revTPSS predicts that Sc3Ru4In (Im-3m) has a mass density of 8.47 g cm⁻³ and a N(EF) of 1.05 per eV per atom. r²SCAN+D4 gives ZrNb2Te6 (#162) (remark: the magnetic order is undecided) a net spin moment of 0.0 Bohr magnetons per atom. r²SCAN predicts that Zn2BeO3 (#44) has a theoretical minimum direct band gap of 2.32 eV. GGA-PBEsol gives TiVSi4 (F222) a shear modulus of 132 GPa and an E-modulus of 314 GPa. r²SCAN gives CuIn4N4 (P-6m2) a mass density of 6.40 g cm⁻³, a decomposition energy (negative if stable) of 185 meV per atom, an atomization energy per atom of 3.52 eV/atom and a N(EF) of 0.12 per eV per atom. r²SCAN gives La2Ti2SiO9 (#12) a net spin moment of 0.0 Bohr magnetons per atom. perturbation theory (r²SCAN) gives CsYHf2Te6 (#36) (temperature: 900, bands: hse06, carriers: holes, doping: 19) a clamped-ion permittivity ε∞ used for AMSET transport calculations of 7.5. r²SCAN predicts that Ca2Zr3O8 (#12) has a ΔEf of -3.6 eV/atom. Boltzmann equation in r²SCAN+U gives Sr7Mn4O15 (#14) (temperature: 600) (remark: without scattering by spins) a κl,avg (600 K, phonon BTE, r2SCAN+U) of 1.22 W/m·K, a κ_lat along the lowest-conductivity axis (T = 600 K, BTE, r²SCAN+U) of 1.08 W/m·K and a r2SCAN+U Boltzmann-transport phonon thermal conductivity anisotropy factor (highest/lowest direction) at T = 600 K of 1.26. r²SCAN predicts that a (0001) slab of GaSiPN4 (#148) has an E_surf of 2.4 J/m². r²SCAN gives SnBrF (#14) a shear modulus of 8 GPa and an E-modulus of 19 GPa. r²SCAN gives the (01-12) surface of SiBCP (P3m1) (remark: may be polar) an E_surf of 2.4 J/m². r²SCAN gives CdGa3SiP5 (#20) a net spin moment of 0.0 Bohr magnetons per atom. r²SCAN predicts that L12 LaPb3 (#221) has a bulk elastic modulus of 52 GPa. r²SCAN+rVV10 gives HgZnGeS4 (#82) a mass density of 4.87 g cm⁻³, a decomposition energy (negative if stable) of 10 meV per atom and an atomization energy per atom of 3.19 eV/atom. an optimally tuned hybrid predicts that SiS2 (silicon(IV) sulfide) (#122) has a theoretical electronic band gap of 5.7 eV.